Q: What does DFT-r2SCAN give for an O atom (bonded to 3 In; 2.69 Å from the defect) at an O vacancy (charge +2; the missing O was bonded to 2 In and 1 Ga; nearest metals In at 2.2 Å, In at 2.2 Å, Ga at 2.9 Å, In at 3.1 Å and Ga at 3.2 Å) in amorphous In-Ga mixed oxide with a molar In-to-Ga ratio of 2:1 (remark: such values missed their lab check; a learned potential made the glass)?
A: The ¹⁷O quadrupolar coupling constant C_Q is 5.31 MHz and the EFG tensor asymmetry is 0.14.

Task: estimate the ωB97X-D3(BJ) result for the gas-phase protolysis SnCl4 + H2O2 → Sn(OOH)Cl3 + HCl.
Answer: Sn-O distance (new bond, first product) 1.96 angstrom, Mayer bond index for the Sn-O bond formed in the first product 0.97, Hirshfeld charge of Sn in the first product 0.61 e, H-Cl bond length in the second product (bond formed by the reaction) 1.28 angstrom and Mayer bond order of the new H-Cl bond in the second product 0.99

Task: estimate the binary-encounter-Bethe (BEB) theory on G0W0 levels//ωB97X-D3(BJ) result for gaseous HfI(NMe2)2 (name: bis(dimethylamido)iodohafnium) (remark: not checked against measurements).
Answer: total electron-impact ionization cross section at 8 eV 0.455 Å², total electron-impact ionization cross section at 10 eV 1.52 Å², total electron-impact ionization cross section at 12 eV 3.73 Å², total electron-impact ionization cross section at 15 eV 7.34 Å², total electron-impact ionization cross section at 20 eV 13.6 Å² and total electron-impact ionization cross section at 30 eV 21.8 Å²

Q: What does rev-vdW-DF2 give for θ-phase CuAl$_{2}$(101) slab with Al/Cu-terminated face carrying an adlayer of Si atoms (cell cross-section 1.41 nm^2) (remark: not checked against measurements; the surface itself rearranges)?
A: The E$_{f}$ per adsorbate at 12.8 nm⁻² (average, referenced to SiH$_{4}$(g) and H$_{2}$(g)) is -0.05 eV and the E$_{f}$ per adsorbate at 14.9 nm⁻² (average, referenced to SiH$_{4}$(g) and H$_{2}$(g)) is -0.04 eV.

Q: What does DFT-r2SCAN give for Zn at the Σ7 symmetric tilt GB with (321) boundary plane and [-111] rotation axis in fcc Ir (areal solute density 1/0.83 nm⁻²) (remark: this method missed its lab check)?
A: The segregation energy at the most stable site, relative to a substitutional site in bulk Ir (negative = favorable segregation) is -0.14 eV.

Q: What does r2SCAN+rVV10 give for the reaction O-Zr(NEtMe)3* + NH2 → O-Zr(NEtMe)2(NMeCHMe)* + NH3 (hydrogen abstraction by a radical; following O-H* + Zr(NEtMe)4 → O-Zr(NEtMe)3* + HNEtMe; the grafted Zr is bonded to one O and one OH of the surface) on α-cristobalite SiO$_{2}$(101) surface with 4.9 single silanol groups/nm² (slab area 1.63 nm² per cell) (remark: not checked against measurements; no other adsorption site was searched)?
A: The pre-reaction adsorption energy (negative = energetically favorable) is -0.16 eV.

Task: estimate the DFT-HSE06 result for Ge on In's site next to Mg on In's site in bixbyite In2O3 in Ia-3 (charge +1, spin 1/2, on the In site with 6 O at a mean 2.18 Å and the In site with 6 O at a mean 2.19 Å, about C1 symmetry, nucleus: In with 5 O at 2.09 to 2.19 Å, 2.6 Å from the atom with the most spin) (remark: a lower, rearranged state exists; the isotropic part lacks core polarization).
Answer: principal ¹¹⁵In hyperfine coupling constant of smallest magnitude -185 MHz, A(¹¹⁵In) principal value (second largest in magnitude) -188 MHz and largest-magnitude principal value of the ¹¹⁵In hyperfine tensor -190 MHz

Task: estimate the DFT-r2SCAN result for Al diffusion along the coincidence interface of Ru(0001) with Ti-terminated TiN(111) (matched at 16:13 surface cells, rotated by 13.9°, TiN strained by 0.3% and 0.3%) (remark: this method missed its lab check; an idealized interface).
Answer: segregation energy, E$_{seg}$, with respect to the most stable bulk site in Ru (negative for attraction) -0.28 eV

Q: What does DFT-HSE06 give for a vacancy–zinc defect pair (V$_{N}$–Zn$_{Ga}$) in hexagonal GaN (minimum-energy configuration at every charge state) (remark: not checked against measurements)?
A: The change in defect formation energy at -1.5% volumetric strain under hydrostatic deformation, charge state 0 is -28 meV, the change in defect formation energy at +1.5% volumetric strain under hydrostatic deformation, charge state 0 is 12 meV, the strain-induced shift in formation energy under -2% in-plane biaxial strain on (001), charge state q = 0 is -127 meV, the strain-induced shift in formation energy under +2% in-plane biaxial strain on (001), charge state q = 0 is 4 meV, the strain-induced shift in formation energy for the lowest-energy defect orientation, uniaxial stress along [100], -1% strain, q = 0 is -16 meV and the strain-induced shift in formation energy for the lowest-energy defect orientation, uniaxial stress along [100], +1% strain, q = 0 is 6 meV.

Q: What does PBEsol ΔSCF on r2SCAN+rVV10 geometries give for a surface Hf atom (bonded to 6 O, and to O of the adsorbate; 1.9 Å below the adsorbate-free surface's top heavy atom) beside intact adsorbed HCOOH on hydroxylated monoclinic (-111) HfO$_{2}$ with surface densities of 2.3 × 10¹⁴ cm⁻² terminal OH, 2.3 × 10¹⁴ cm⁻² bridging OH and 2.3 × 10¹⁴ cm⁻² H$_{2}$O (at a coverage of 0.76/nm²) (remark: its lab check passed, but had no case like this; at best metastable, as a reacted form is lower; less sure for a transition metal in a compound)?
A: The E$_{B}$(Hf 4f7/2) − E$_{B}$(substrate Hf 4f7/2) is 0.31 eV.

Q: What does ωB97M-V/C-PCM//B3LYP-D4 with no outer waters give for the aqueous equilibrium [Mo(H2O)6]³⁺ + C2O4²⁻ ⇌ [Mo(C2O4)(H2O)4]⁺ + 2 H2O (ligand, in any protonation state: oxalate) (remark: the same calculation in ωB97M-V/SMD missed its lab check)?
A: The log K for binding at 25 °C is 36.5.

Q: What does DFT-r2SCAN give for Hf on Ni's site in amorphous Ni50Zr50 (mean over sites) (remark: not checked against measurements; a learned potential made the glass; only 2 sites gave a value)?
A: The energy of substitution with Hf and Ni chemical potentials taken from the bulk elements is 1.88 eV.

Task: estimate the rev-vdW-DF2 result for MoF$_{5}$(ads) on NH-precovered Mo(110) with a NH areal density of 10.7 × 10^14 cm⁻² (cell cross-section 1.12 nm^2) (remark: the layer rearranges into a higher form than its reference, and a lower one may exist; an adsorbed state may be short-lived; it may split as it lands).
Answer: Bader net charge Q$_{ads}$ -1.31 e, work function change upon adsorption, ΔΦ 1.81 eV and highest harmonic vibrational frequency of the adsorbate 563 cm^-1

Task: estimate the r2SCAN+rVV10 with HSE06 band edges result for bismuth incorporated on the selenium sublattice in Ge$_{4}$SeS$_{3}$ in P-1 (ordered alloy) (remark: this method missed its lab check on levels).
Answer: zero-phonon transition energy for electron capture by the q = 0 defect 1.06 eV, relaxation energy E$_{rel}$ (electron capture, initial charge 0) 0.24 eV, mean phonon energy E$_{ph}$ for capture of an electron by the 0 charge state 17 meV, HR factor S, lower limit (e⁻ capture, charge state 0) 14.3, classical energy barrier to non-radiative electron capture by the defect in charge state 0 0.68 eV and emission FWHM at 300 K for electron capture in charge state 0 0.27 eV

Q: What does RPBE//rev-vdW-DF2 give for the reaction NO* → N* + O* on Si/Ti-terminated C54-TiSi2(131) (axes a < b < c) (remark: not checked against measurements)?
A: The reaction energy relative to isolated adsorbed species, without coadsorbate interactions is -3.03 eV.

Task: estimate the DFT-HSE06 result for Ag on Ga's site in β-Ga2O3 in C2/m (charge +1, spin 1/2, on the Ga site with 6 O at a mean 2.00 Å, about C1 symmetry, nucleus: O with 2 Ga at 1.87 to 2.00 Å and 1 Ag at 2.00 Å, 3.23 Å from the atom with the most spin) (remark: the sign means little, as η is near 1).
Answer: ¹⁷O quadrupole coupling constant 8.38 MHz and asymmetry parameter of the electric-field-gradient (EFG) tensor 0.99

Q: What does DD-PBE0 on HSE06 geometries give for a fluorine–niobium defect pair (F$_{i}$–Nb$_{Zr}$) in baddeleyite (ZrO$_{2}$) (charge +1, spin 1/2, about C1 symmetry, nucleus: Zr with 7 O at 2.05 to 2.28 Å, 3.03 Å from the atom with the most spin) (remark: a lower, rearranged state exists; the isotropic part is numerically unsure by about 3 MHz; the isotropic part lacks core polarization)?
A: The isotropic hyperfine parameter a for zirconium-91 is 4.03 MHz.

Task: estimate the DFT-r2SCAN result for gallium incorporated on the boron sublattice in TiB$_{2}$ in P6/mmm.
Answer: net Bader charge of gallium -0.50 e, atomic magnetic moment of gallium 0 μB, defect relaxation volume 11.3 Å³, minimum Ga-B distance 1.93 angstrom and minimum Ga-Ti distance 2.46 angstrom

Q: What does r2SCAN+rVV10 on rescaled r2SCAN geometries give for interstitial C in WSi2 in I4/mmm (most stable site, C taken from CH4 with release of H2) (remark: not checked against measurements)?
A: The solution energy without ZPE correction is 6.01 eV and the ZPE-corrected solution energy (ZPE from r2SCAN) is 5.47 eV.

Q: What does PBEsol on r2SCAN geometries give for the recoil ejection of H from the surface of initially clean Si(100)-p(2×2) (asymmetric dimers) with 10.2 H/nm² added (outward normal impulse on an outermost hydrogen atom bound to 1 surface silicon atom, 1.18 nm² simulation cell at 0 K) (remark: the same calculation in r2SCAN missed its lab check on differences between elements' cohesive energies)?
A: The single-point removal energy of neutral H with no geometry optimization is 3.50 eV.

Q: What does DD-PBE0 on HSE06 geometries give for a magnesium–gallium defect pair (Mg$_{Al}$–Ga$_{Al}$) in alpha-Al$_{2}$O$_{3}$ in R-3c (spin-3/2 center with charge +2 and roughly C1 symmetry)?
A: The integrated spin density summed over all Al sites is -0.06 electrons, the integrated spin density summed over all Ga sites is 0.00 electrons, the integrated spin density summed over all Mg sites is 0.00 electrons and the integrated spin density summed over all O sites is 3.06 electrons.

Q: What does HSE06 ΔSCF give for an N atom (bonded to 3 Si at 1.71 to 1.76 Å; 3.6 Å from the defect's centre; 5.3 Å into the amorphous Si3N4 from the interface at the N face (000-1) of GaN) at an N vacancy (charge -1; 3.7 Å into the amorphous Si3N4 from the interface at the Ga face (0001) of GaN) in a stack of Si3N4 on the polar faces of GaN (remark: atoms' shifts narrowly missed their lab check; one small model of the interface; includes a wider rearrangement of the stack; atoms move off their sites; a lower structure may be missing; includes this model's interface dipole)?
A: The N 1s core-level shift relative to the mean binding energy inside defect-free GaN is -0.36 eV.

Task: estimate the r2SCAN+rVV10 result for the etch step (*N)3SiF + HF(g) → (*N)2SiF2 + *NH (HF breaking the Si-N back bond) on β-Si$_{3}$N$_{4}$(10-10) with a mixed termination of 4.5 NH$_{2}$ nm⁻² and 4.5 NH nm⁻² (supercell cross-section 1.32 nm²).
Answer: vacuum-aligned HOMO level of the starting slab -5.01 eV, E$_{LUMO}$ − E$_{vac}$ of the slab before reaction -0.74 eV and Δμ$_{z}$ per cell (TS − initial surface, z pointing out of the surface) -0.29 e Å

Q: What does PBEsol on HSE06 geometries give for a zinc–magnesium defect pair (Zn$_{Al}$–Mg$_{Al}$) in w-AlN (charge +1, spin 3/2, about C1 symmetry, nucleus: Zn with 4 N at 1.92 to 2.07 Å, part of the defect, 4.92 Å from the atom with the most spin) (remark: the ground state is unsure)?
A: The quadrupole coupling constant of ⁶⁷Zn is -23.9 MHz and the spin density integrated over the atom's Voronoi cell is 0.121 electrons.